| compound | space group | system | theory | remark | result |
|---|---|---|---|---|---|
| Al2Mn4TiTa | #123 | - | TM | doubtful | mean density of states in a window of roughly ±0.4 eV centred on EF 0.640 states/eV per atom; degree of spin polarisation around EF -89.74 %; largest single-site spin moment (m_max) 1.492 Bohr magnetons |
| (110)-oriented AlGa4La surface | #63 | slab thickness = 12.9 Å | HSE | doubtful: it includes the strain energy of another functional's geometry | surface energy per unit area 0.7 J m⁻² |
| Rb2Cd2OSe2 | C2/m | - | GGA-PBEsol | - | harmonic average of the effective mass of holes over crystal directions 0.537 m_e; Hill shear modulus 13.90 GPa; VRH-averaged elastic modulus E 35.34 GPa; Poisson's ratio from the Hill-averaged bulk and shear moduli 0.272; speed of sound (longitudinal, polycrystalline) 2.945 km/s |
| CaNi4Ga8 | C2/m | Ge substituting for Ga (site 3 of 4), 1 in 16 | GGA-PBEsol | - | mean density of states in a window of roughly ±0.4 eV centred on EF 0.367 states/eV per atom |
| HfScTe4 | #10 | two-dimensional structure, 1L nanosheet | HSE12 | - | WF 6.0 eV |
| (010)-oriented IrBa2O3 surface | #71 | slab thickness = 8.0 Å | r2SCAN+D3(BJ) | - | WF 2.3 eV |
| W4TaS8Se2 | #8 | two-dimensional structure, thickness of 2 layers | r2SCAN+D3(BJ) | - | mean density of states in a window of roughly ±0.2 eV centred on EF 0.232 states/eV per atom |
| (100)-oriented InCoTi2 surface | #12 | slab thickness = 6.2 Å | GGA-PBEsol | - | mean density of states in a window of roughly ±0.2 eV centred on EF 0.896 states/eV per atom |
| Zn2SeTe | #160 | neutral Te-site vacancy (site 1 of 4), 48-atom supercell, referenced to the pure elements | GGA-PBEsol | - | defect formation energy 3.0 eV |
| (010)-oriented Ag4AuPd surface | #12 | slab thickness = 4.1 Å | DFT-LDA | doubtful: it includes the strain energy of another functional's geometry | surface energy per unit area 1.6 J m⁻² |
| MgLa2Zn3Al4 | P-4m2 | neutral Zn vacancy (4-fold site), 30-atom cell, from the pure elements | PET-MAD-S 1.6 (machine-learned potential) | - | defect formation energy 1.9 eV |
| InCuTiMg | - | (110) slab, ca. 11 Å thick, outermost indium exchanged for gallium | r²SCAN | - | mean density of states in a window of roughly ±0.2 eV centred on EF 0.490 states/eV per atom; degree of spin polarisation around EF 11.35 %; largest single-site spin moment (m_max) 0.890 Bohr magnetons |
| (110)-oriented Al5Cu4Rh surface | #83 | slab thickness = 4.6 Å | vdW-DF-C09 | - | mean density of states in a window of roughly ±0.2 eV centred on EF 0.466 states/eV per atom |
| (10-10)-oriented Co3Y2Ge surface | #194 | slab thickness = 13.4 Å | HSE | - | calculated energy gap 0.0 eV |
| RuSc2LiO6 | #14 | Ti dopant on a Sc site, on 1 of 8 sublattice sites | GGA-PBEsol | not the ground state | total spin magnetic moment of the cell 11 Bohr magnetons; largest single-site spin moment (m_max) 1.521 Bohr magnetons |
| CdBa2PoO6 | #225 | Cl dopant on an O site, on 1 of 24 sublattice sites | HSE | - | calculated maximum gap around the Fermi energy 1.260 eV; calculated energy gap between occupied and unoccupied states 0.000 eV |